Computed values

crystal; system; method; remark; result
HfO2 on SiO2 (both amorphous); "interstitial H (charge -1; 0.5 Å into the amorphous SiO2 from the interface; nearest its centre are H at 0.0 Å, Hf at 1.8 Å and O at 2.5 Å) in a stack"; PBEsol on HSE06 geometries; "atoms' shifts narrowly missed their lab check; one small model of the interface; includes a wider rearrangement of the stack"; "initial-state O 1s binding-energy shift caused by the defect (one atom 3.5 Å from the defect's centre) 0.02 eV; initial-state Si 2p binding-energy shift caused by the defect (one atom 3.6 Å from the defect's centre) -0.18 eV; initial-state O 1s binding-energy shift caused by the defect (one atom 3.6 Å from the defect's centre) -0.17 eV"
Pca2₁ HfO2 with La on 12.5% and W on 6.25% of the cation sites; fully relaxed, single Hf26La4W2O64 SQS; HSE06; not checked against measurements; mean optical permittivity 4.45
bare (0001) face of ruthenium; reaction SiMe3Cl → SiMe3* + Cl* (SiMe3Cl = chlorotrimethylsilane), supercell area of 1.01 nm²; r2SCAN+rVV10; -; "Bader charge of the reacting Ru atom at the transition state -0.04 e; Bader charge of the reacting Si atom at the transition state 2.68 e; Bader charge of the reacting Cl atom at the transition state -0.63 e"
the gas-phase oxidative addition IrCl3 + H2 → IrH2Cl3; -; PW6B95-D3(BJ)//ωB97X-D3(BJ); "the same calculation in ωB97M-V missed its lab check on transition metals' reaction enthalpies; a species has a lower, rearranged form; strong spin-orbit coupling is left out"; reaction enthalpy at 298 K -45.0 kJ/mol
β-Si3N4(0001) (NH2: 6.0 nm⁻², NH: 6.0 nm⁻²); "etch step (*N)2SiF2 + MeOH(g) → (*N)SiF2(OCH3) + *NH (MeOH breaking the Si-N back bond; once the site has reacted with 1 HF; the site also has a dative bond to *NH2), in-plane cell area of 1.50 nm²"; r2SCAN+rVV10; "other bonds change too; charges from the smooth valence density"; total Bader charge of the atoms that came from the gas (with the products adsorbed) -0.34 e
(100)-oriented orthorhombic Hf0.5Zr0.5O2 on amorphous SiO2; "O atom (bonded to 1 Zr at 1.89 Å and 1 Hf at 1.94 Å with an angle of 124°; 5.1 Å from the defect's centre; 0.1 Å into the orthorhombic Hf0.5Zr0.5O2 from the interface) at an O vacancy (charge 0; 0.7 Å into the amorphous SiO2 from the interface) in a stack"; PBEsol ΔSCF on HSE06 geometries; "atoms' shifts narrowly missed their lab check; one small model of the interface; the alloy is an ordered stand-in; atoms move off their sites; not converged with the cell's size"; "core-level O 1s binding-energy shift (relative to the same atom without the defect) -1.63 eV; initial-state part of the O 1s shift (relative to the same atom without the defect) -1.08 eV"
amorphous InGaZnO4; "In atom (bonded to 4 O; to 5 O without the defect; 2.74 Å from the defect) at an O vacancy (charge 0; the missing O was bonded to 2 In, 1 Ga and 1 Zn; nearest metals Ga at 1.4 Å, In at 2.0 Å, Zn at 2.5 Å, In at 2.7 Å and Zn at 3.2 Å)"; HSE06 on r2SCAN geometries; "such values missed their lab check, which had only other elements; a learned potential made the glass"; quadrupole coupling C_Q of ¹¹⁵In -134 MHz
thermal ALD of NiSi2 on Si-terminated NiSi2(111) from Ni(iPr-dad)2, then Si2Cl6, then H2; doses: 10 Pa for 2 s then 100 Pa for 10 s then 100 Pa for 10 s, with 5 s purges, iPr-dad: 1,4-diisopropyl-1,4-diazabutadiene; a mean-field microkinetic model on optB88-vdW//rev-vdW-DF2 (worse than guessing on published processes); "this model missed its lab check; growth from the precursor alone may be false; the model has no sink for the precursor's carbon, so any that stays limits growth; no growth of NiSi2, with solid C favoured; that may be false, as this functional puts deposition too far uphill; not yet steady"; "net Ni growth per cycle (300 °C) 0.071 atoms/nm²; net Si growth per cycle (300 °C) 0.031 atoms/nm²"